Calculated properties

OH⁺ + Li + 2e⁻ fragmentation channel of gas-phase Li(OH) under electron ionization; PBE0-D3(BJ)//ωB97X-D3(BJ) (remark: not checked against measurements); thermochemical threshold at 0 K: 17.05 eV
OH/4H-SiC(0001) (1 OH on every top-layer Si), Hf atom (bonded to 4 F, and to 3 O of the surface) of intact adsorbed HfF4, surface coverage 1.02 nm⁻²; r2SCAN ΔSCF on r2SCAN+rVV10 geometries (remark: not checked against measurements; an idealized termination; less sure for a transition metal in a compound); XPS chemical shift of Hf 4f7/2 vs. Hf bonded to 4 F in HfF<sub>4</sub>(g): -3.19 eV; initial-state term of ΔE<sub>B</sub>(Hf 4f7/2) relative to Hf attached to 4 F in HfF<sub>4</sub> gas: -1.42 eV; core-hole screening part of the Hf 4f7/2 CLS relative to Hf coordinated to 4 F in an isolated HfF<sub>4</sub> molecule: -1.77 eV
gaseous ZrCl3(O2CH); PBE0-D3(BJ); r<sub>min</sub>(Zr–Cl), centre to ligand: 2.321 angstrom; longest Zr-Cl bond length, centre to ligand: 2.333 angstrom; r<sub>min</sub>(Zr–O), centre to ligand: 2.172 angstrom; longest Zr-O bond length, centre to ligand: 2.229 angstrom; IAO atomic charge at the Zr center: 1.41 e; Bader charge of the central Zr atom: 2.48 e
the gas-phase dissociative ionization e⁻ + SiHClI2 → SiClI2 + H⁺ + 2 e⁻; B2GP-PLYP-D3(BJ)//ωB97X-D3(BJ) (remark: not checked against measurements); thermochemical threshold at 0 K: 17.10 eV
Al<sub>3</sub>Sc(111)/O-terminated α-quartz SiO<sub>2</sub>(0001) coincidence interface with Mn substituted on Sc sites, interfacial solute density of one atom per 0.87 nm², 3:4 surface cells in coincidence at 30°, SiO<sub>2</sub> side strained by 1.7% and 1.7%; GGA-PBEsol (remark: not checked against measurements; an idealized interface, with no sites tried inside the SiO2; the partner has distorted; a lower structure may exist); ΔE<sub>seg</sub> for the lowest-energy segregation site, bulk Al<sub>3</sub>Sc substitutional reference (negative = attractive): -0.45 eV
gaseous SiF3(NEt2), name: (diethylamino)trifluorosilane; B2GP-PLYP-D3(BJ)//ωB97X-D3(BJ) (remark: not checked against measurements; the ion is at best metastable; a dipole-bound anion wouldn't show in this basis); adiabatic EA: -0.88 eV
aqueous reaction between the OH⁻ anion and Si(CH<sub>2</sub>SiH<sub>3</sub>)(OH)<sub>2</sub>-CH<sub>2</sub>SiH<sub>3</sub> (a cluster analogue of SiC or SiCO) that breaks the Si–C linkage, extra explicit waters: 3, etchant: 1 M, mechanism: associative; B3LYP-D4/C-PCM (remark: this method missed its lab check); G(top) − G(bottom) at 25 °C for the two points that set the ωB97M-V barrier: 135.4 kJ/mol
Hf<sub>0.5</sub>Zr<sub>0.5</sub>O<sub>2</sub>:Al (Pca2₁, 6.25% cation-site substitution, 1.56% of O sites vacant for charge balance), in-plane cell vectors of the polar phase's (111) plane scaled by +1% biaxial strain, own orientation of lowest energy, one special quasi-random Hf<sub>15</sub>Zr<sub>15</sub>Al<sub>2</sub>O<sub>63</sub> cell; r²SCAN (remark: not checked against measurements); smallest pseudocubic lattice constant: 5.043 angstrom; intermediate pseudo-cubic cell parameter: 5.073 angstrom; maximum pseudocubic lattice parameter: 5.290 angstrom
Zn/Ti co-substituted wurtzite GaN with cation-site fractions of 12.5% Zn and 12.5% Ti, fully relaxed, single Ga<sub>36</sub>Zn<sub>6</sub>Ti<sub>6</sub>N<sub>48</sub> SQS; GGA-PBEsol (remark: not checked against measurements); k_t²: 2.4 %
polar o-phase (Pca21) ZrO<sub>2</sub> (001) film with 12 layers of metal ions and vacuum on both sides, polarization along c, per 27 Å² cell: 2 H<sub>2</sub>O on each side, 1 H⁺ removed from the positive side and added to the negative side; one-shot HSE06 on r2SCAN+rVV10 orbitals and geometries (remark: not checked against measurements; sensitive to the arrangement of H; the k-mesh can miss a band edge); IP of the P+ surface: 6.81 eV; IP on the negative side of the polarization: 5.87 eV; electron affinity of the positive polar surface: 1.66 eV; electron affinity (EA) on the face with negative polarisation charge: 0.72 eV; calculated energy gap (counting any surface states): 5.14 eV
C in place of O with additional H near the interface of amorphous SiO<sub>2</sub> atop amorphous InGaZnO<sub>4</sub> in model 2, distance from interface 1 into the amorphous SiO<sub>2</sub>: 1.7 Å; TASK (remark: one site in one model; one charge is only metastable; the same calculation in HSE06 missed its lab check); defect level (0/-1) above E<sub>V</sub> of a-InGaZnO<sub>4</sub>: 3.01 eV
Cu (space group Fm-3m), cleavage through a sheet of interstitial O in the (111) plane, O areal density 4.52 nm⁻², i.e. 1 per 4 in-plane primitive cells, uncharged cell, interlayer spacing 2.06 Å at the cut; r²SCAN (remark: not checked against measurements); change in relaxed work of separation per O atom (bulk-to-surface segregation energy, negative if embrittling): -1.92 eV; relative change in relaxed work of separation with respect to the pure crystal: -44.3 %; Griffith work of fracture after relaxation (both fracture surfaces together): 1.75 J m⁻²
gaseous ZrCl(NH2)3, name: triamidochlorozirconium; ωB97X-D3(BJ); ZPE: 2.054 eV
lanthanum-doped zinc blende Al<sub>0.67</sub>Sc<sub>0.33</sub>N, 16.7 at.% on the cation sublattice, fully relaxed, single Al<sub>24</sub>Sc<sub>16</sub>La<sub>8</sub>N<sub>48</sub> SQS; r2SCAN+rVV10; volume per cation: 26.17 Å3
Si3Ge (P-4m2) with Sn on 12.5% of the Ge sites (1.5×10²¹ cm⁻³), ordered alloy, periodic array of neutral dopants, at the undoped r2SCAN lattice, no spin-orbit coupling; LAK on r2SCAN geometries (remark: not checked against measurements); impurity potential seen by electrons 0.20 eV from E<sub>C</sub> at a crystal momentum transfer of 1.14 Å⁻¹ (rms matrix element × V<sub>cell</sub>): 6 eV Å³
clean (0001) facet of α-Al<sub>2</sub>O<sub>3</sub>, top Al atom (originally bonded to 3 O) carrying 3 Me2amd (the surface has 3 H on its O atoms; Me2amd = N,N'-dimethylacetamidinate), surface area of 1.37 nm² per cell; r2SCAN+rVV10 (remark: a state may be metastable); Bader charge of the Al atom: 2.56 e; overall QTAIM (Bader) charge of the ligands: -2.51 e; outward relaxation of the Al atom: 1.36 angstrom; bond length from the Al atom to its nearest bonded surface atom: 1.98 angstrom; number of surface atoms still bonded to the Al atom: 3
MoCl<sub>5</sub> on Zn-precovered Mo(110) (14.3 Zn/nm²), in-plane cell area 1.12 nm²; r2SCAN+rVV10//rev-vdW-DF2 (remark: the same calculation in rev-vdW-DF2 missed its lab check on clean surfaces; an adsorbed state may be short-lived; it may split as it lands); change in adsorption energy relative to the clean surface (positive = weaker binding): 3.10 eV
the gas-phase ion-pair formation e⁻ + SiFCl2 → SiFCl⁺ + Cl⁻ + e⁻; ωB97M-V//ωB97X-D3(BJ) (remark: not checked against measurements); thermochemical threshold at 0 K: 9.14 eV
Sn_In near the a-Al<sub>2</sub>O<sub>3</sub>/bixbyite In<sub>2</sub>O<sub>3</sub>(001) interface, 0.9 Å away from interface 1, within the bixbyite In<sub>2</sub>O<sub>3</sub>; TASK (remark: one site in one model; shallow levels aren't counted); charge state stable throughout the bixbyite In<sub>2</sub>O<sub>3</sub> bandgap: 1 e
additional F atom in a-Ta<sub>36</sub>Si<sub>14</sub>N<sub>50</sub>, in one cell, at the most stable site, with nearby atoms Ta 2.07, Ta 2.09, N 2.49 Å away, without zero-point energy; RPBE on rescaled r2SCAN geometries (remark: not checked against measurements; a learned potential made the glass); solution energy E<sub>s</sub> per dissolved atom at the energetically preferred site, from F<sub>2</sub> gas: -3.48 eV
pristine (100) surface of TiN, reaction [C6H6N]* + MoO2Cl2 → Cl* + [C6H6N]MoO2Cl at a full inhibitor layer of aniline (bound by aniline → C6H6N* + ½ H2; 4.5 per nm²), A = 1.78 nm² per cell; rev-vdW-DF2//r2SCAN+rVV10 (remark: not checked against measurements; in the adsorbed product the ligand only bridges to the surface); reaction energy with the products still adsorbed, referenced to the separated reactants: -1.17 eV
dissociative electron ionisation of an isolated ClCN molecule giving neutral CN, Cl⁺ and 2 outgoing electrons, parent molecule: cyanogen chloride; r2SCAN-D4//ωB97X-D3(BJ); thermochemical threshold at 0 K: 17.47 eV
clean Ru(0001), Si atom (in SiH; bonded to H, and to 3 Ru of the surface) of the adsorbed product of the step SiH3* → SiH2* + H* (earlier: SiH4 dissociates at its bond to H), surface coverage 0.99 nm⁻²; r2SCAN on r2SCAN+rVV10 geometries (remark: the product may have lower forms); Bader atomic charge q(Si) in the electronic ground state: 1.26 e; Bader charge on Si in the core-hole state, including the charge of the hole: 0.20 e; adsorbate's uptake of Bader electrons in response to core ionisation (overstates the charge transfer): 1.72
C (space group Fd-3m), Ni at a substitutional site (Ni<sub>C</sub>), spin-polarized, total moment 3 μB at charge state -1 and 2 μB at charge state -2; r²SCAN (remark: the carrier changes its orbital on the way; such barriers missed their lab check, and real ones can be far lower); Marcus barrier for conduction-band electron capture by the -1 charge state: 0.01 eV
acid dissociation [MoOF<sub>4</sub>(OH)]⁻ ⇌ [MoO<sub>2</sub>F<sub>4</sub>]²⁻ + H⁺ in aqueous solution; LC-ωPBE-D3(BJ)/SMD//B3LYP-D4 with no outer waters and a literature proton hydration energy (remark: the same calculation in ωB97M-V/SMD missed its lab check; the method's mean absolute error on like measurements is 4.1 log units); pK_a at 25 °C: 0.1
the gas-phase reaction WO2(NMe2)2 → WO2(NMe2) + NMe2; r2SCAN-D4//PBE0-D3(BJ) (remark: not checked against measurements); bond dissociation enthalpy at 298 K: 353.3 kJ/mol
isolated Tc⁰–Cd⁰ atom pair, zero of energy at infinitely separated atoms, lowest electronic state obtained; scalar-relativistic Hartree-Fock (remark: not checked against measurements); interaction energy ΔE<sub>int</sub> at 2.4 Å: 1.666 eV; interaction energy ΔE<sub>int</sub> at 2.6 Å: 1.053 eV
the reaction CHCCH* → CHC* + CH* on Rh(111); RPBE//rev-vdW-DF2; transition-state energy relative to the adsorbed reactant: 1.31 eV
a-InGaZnO<sub>4</sub>, Zn atom (bonded to 5 O; 3.93 Å from the defect) at an O vacancy holding two H (charge +2; as one H on metal and a hydroxyl; the missing O was bonded to 1 In and 2 Ga; nearest metals Ga at 1.9 Å, Ga at 2.1 Å, In at 2.3 Å, Zn at 2.9 Å and Zn at 3.1 Å); r²SCAN (remark: such values missed their lab check; a learned potential made the glass; includes a lasting rearrangement of the glass); zinc-67 quadrupolar coupling C_Q: 18.7 MHz; EFG asymmetry parameter η: 0.53
gas-phase reaction PbEt4 → PbHEt3 + C2H4; transition-state theory on r2SCAN-D4//ωB97M-V (remark: not checked against measurements); log10 of the high-pressure-limit unimolecular rate constant k∞ in s⁻¹ at 200 °C: -15.3; log10 of the high-pressure-limit unimolecular rate constant k∞ in s⁻¹ at 300 °C: -10.4; log10 of the high-pressure-limit unimolecular rate constant k∞ in s⁻¹ at 400 °C: -6.9
gas-phase ion-pair formation e⁻ + SrCp2 → SrCp⁺ + Cp⁻ + e⁻; r2SCAN-D4//ωB97X-D3(BJ) (remark: not checked against measurements); thermochemical threshold at 0 K: 6.82 eV
HfZrO4 (space group Pc), Ti on Hf's site, polar orthorhombic phase, Hf and Zr in alternate (001) planes, charge -2, spin 1, about C1 symmetry, nucleus: Ti with 7 O at 2.15 to 2.41 Å, part of the defect and with the most spin; r2SCAN on HSE06 geometries (remark: transition-metal guests' couplings missed their lab check; much of the isotropic part may be the PAW potential's error; the orbital term is left out, and may be large; in a test radical the isotropic part was over 25% off the all-electron value); A<sub>iso</sub>(⁴⁷Ti): 19.9 MHz